When a surface Si atom (bonded to 4 Ti, and to Hf of the adsorbate; 0.1 Å above the adsorbate-free surface's top heavy atom) beside intact adsorbed HfCp(NMe2)3 on bare C54-TiSi2(001) (coverage 0.64 per nm²) is calculated with r2SCAN on r2SCAN+rVV10 geometries (remark: the thin slab distorts; the surface is metastable, as it has a lower form; partly dissociated, with a bond stretched by over 18%; at best metastable, as a reacted form is lower), the Bader charge of Si (ground state) is -0.70 e and the Bader charge of Si (with the core hole, counting its charge) is -1.13 e.

When a Si atom (in H6NSi3; bonded to 2 H and N, and to N of the surface; Si-N 1.72 Å, Si-surface N 1.69 Å) of reacted trisilylamine (split into H6NSi3 (on N and Si) and 3 × H (on Si)) on pristine (0001) facet of β-phase Si<sub>3</sub>N<sub>4</sub> (coverage 0.67 per nm²) is calculated with r2SCAN on r2SCAN+rVV10 geometries (remark: the surface is metastable, as it has a lower form; other products may be lower), the Bader charge of Si (ground state) is 2.84 e, the Bader charge of Si (with the core hole, counting its charge) is 2.31 e and the adsorbate's gain of Bader electrons with the core hole (which overstates the charge transfer) is 0.55.

We ran r2SCAN on r2SCAN+rVV10 geometries on a Si atom (bonded to O and 3 C) of intact adsorbed SiMe3(OH) on monoclinic HfO<sub>2</sub>(-111) hydroxylated to 2.3 bridged and 2.3 terminal OH groups/nm² (coverage 0.76 per nm²) and found that its Bader charge of Si (ground state) is 2.90 e, its Bader charge of Si (with the core hole, counting its charge) is 2.20 e and its adsorbate's gain of Bader electrons with the core hole (which overstates the charge transfer) is 0.11.

We ran DFT (r2SCAN) on cleavage through a sheet of Si on N sites in the (100) plane of TiN in Fm-3m (2.79 Si per nm² or 1 per 4 primitive cells of the plane, neutral cell, cut between atomic planes 2.12 Å apart, with Ti and N outermost on both sides, with Si in the crystal before cleaving) and found that its Bader charge of Si is -1.12 e, its shortest Si-Ti distance is 2.248 Å and its expansion normal to the sheet is 0.20 Å.

We ran DFT (r2SCAN) on the Si<sub>La</sub>–Y<sub>La</sub> center in hexagonal lanthanum oxide (charge +1, atom: Si with 4 O at 1.64 to 1.68 Å, part of the defect) and found that its Bader charge of Si (ground state) is 3.15 e.

When a surface Si atom (bonded to 3 O, and to N of the adsorbate; 1.5 Å below the adsorbate-free surface's top heavy atom) beside reacted atomic N (turned into CH3N (with CH3 from the slab, on Si)) on amorphous SiO<sub>2</sub> with a surface Si-CH<sub>3</sub> density of 4.1 nm⁻² (coverage 0.69 per nm²) is calculated with r2SCAN on r2SCAN+rVV10 geometries (remark: one small patch, and a learned potential made the glass; other products may be lower), the Bader charge of Si (ground state) is 3.18 e and the Bader charge of Si (with the core hole, counting its charge) is 3.34 e.

We ran DFT (r2SCAN) on Hf on Ge's site next to Si on Ge's site in α-quartz GeO2 in P3121 (charge 0, atom: Si with 4 O at 1.61 to 1.64 Å, part of the defect) and found that its Bader charge of Si (ground state) is 3.23 e.

When a surface Si atom (bonded to Si and 2 Ge, and to C of the adsorbate; 2.0 Å below the adsorbate-free surface's top heavy atom) beside reacted MgCp2 (turned into C10H10ClMg (with Cl from the slab, on Cl and Si)) on Si<sub>0.5</sub>Ge<sub>0.5</sub>(100)-(2×1):Cl with one Cl per dimer atom (coverage 0.82 per nm²) is calculated with r2SCAN on r2SCAN+rVV10 geometries (remark: one random arrangement of the alloy; other products may be lower), the Bader charge of Si (ground state) is 1.05 e and the Bader charge of Si (with the core hole, counting its charge) is -0.08 e.

When a Si atom (in C6H12NSi2; bonded to N and 3 C; one of 2 alike) of reacted SiMe3(NHSiMe3) (split into C6H12NSi2 (on Ti) and 7 × H (on Ti)) on adsorbate-free Ti (0001) facet (coverage 0.84 per nm²) is calculated with r2SCAN on r2SCAN+rVV10 geometries (remark: other products may be lower), the Bader charge of Si (ground state) is 2.83 e, the Bader charge of Si (with the core hole, counting its charge) is 2.07 e, the adsorbate's gain of Bader electrons with the core hole (which overstates the charge transfer) is 0.66 and the range of the initial-state Si 2p3/2 shifts over the like atoms (highest less lowest) is 0.09 eV.

We ran r2SCAN on r2SCAN+rVV10 geometries on a Si atom (in C4H10O2Si; bonded to 2 O, and to 2 O of the surface) of the adsorbed product of the step O-H* + O-Si(OEt)3* → (O)2Si(OEt)2* + EtOH (earlier: Si(OEt)4 binds at O-H and loses OEt as EtOH) on hydroxylated α-Al2O3(0001), with 15.3 bridging OH per nm² (coverage 0.73 per nm²) (remark: the product may have lower forms) and found that its Bader charge of Si (ground state) is 3.20 e, its Bader charge of Si (with the core hole, counting its charge) is 3.41 e and its adsorbate's gain of Bader electrons with the core hole (which overstates the charge transfer) is 0.43.

When the Va<sub>O</sub>–H<sub>i</sub> center in hafnium silicate in I4<sub>1</sub>/amd (charge -1, atom: Si with 3 O at 1.68 to 1.71 Å, 1.4 Å from the defect) is calculated with DFT (r2SCAN) (remark: the vacancy's electrons may be shared out unevenly), the Bader charge of Si (ground state) is 1.94 e and the change in the Bader charge of Si (from the perfect crystal) is -1.25 e.

When the Cl<sub>C</sub>–P<sub>Si</sub> center in 4H-silicon carbide in P6<sub>3</sub>mc (4H polytype, charge 0, on the C site with 4 Si at 1.88 to 1.90 Å and the Si site with 4 C at 1.89 to 1.90 Å, atom: Si with 3 C at 1.85 Å and 3 Si at 2.48 to 2.50 Å, 2.6 Å from the defect) is calculated with DFT (r2SCAN), the Bader charge of Si (ground state) is 1.94 e and the change in the Bader charge of Si (from the perfect crystal) is -0.80 e.

When a Si atom (bonded to 2 N and 2 C) of intact adsorbed SiMe2(NMe2)2 on clean MgO(100) surface (coverage 0.71 per nm²) is calculated with r2SCAN on r2SCAN+rVV10 geometries, the Bader charge of Si (ground state) is 2.92 e, the Bader charge of Si (with the core hole, counting its charge) is 2.33 e and the adsorbate's gain of Bader electrons with the core hole (which overstates the charge transfer) is 0.10.

When a Si atom (in Cl2Si; bonded to 2 Cl, and to O and Si of the surface) of reacted SiCl2 (turned into Cl2HOSi (with OH from the slab, on Si)) on (2×1)-reconstructed Si(100) surface with one Si–OH and one Si–H per dimer, all Si–OH on the same side of the row (coverage 0.85 per nm²) is calculated with r2SCAN on r2SCAN+rVV10 geometries (remark: the surface is metastable, as it has a lower form; other products may be lower), the Bader charge of Si (ground state) is 2.06 e, the Bader charge of Si (with the core hole, counting its charge) is 1.60 e and the adsorbate's gain of Bader electrons with the core hole (which overstates the charge transfer) is 0.82.

We ran r2SCAN on r2SCAN+rVV10 geometries on a Si atom (in Cl2Si; bonded to 2 Cl, and to 2 O of the surface) of reacted SiCl4 (split into Cl2Si (on O) and 2 × Cl (on Ga)) on bare β-Ga2O3(010) (coverage 0.73 per nm²) (remark: the surface is metastable, as it has a lower form; other products may be lower) and found that its Bader charge of Si (ground state) is 3.06 e, its Bader charge of Si (with the core hole, counting its charge) is 2.88 e and its adsorbate's gain of Bader electrons with the core hole (which overstates the charge transfer) is 0.48.

We ran DFT (r2SCAN) on the point defect Si<sub>Zr</sub> in zirconium carbide in Fm-3m and found that its Bader charge of Si is 2.41 e, its magnetic moment of Si is 0 μB, its relaxation volume is -3.0 Å³ and its shortest Si-C distance is 1.94 Å.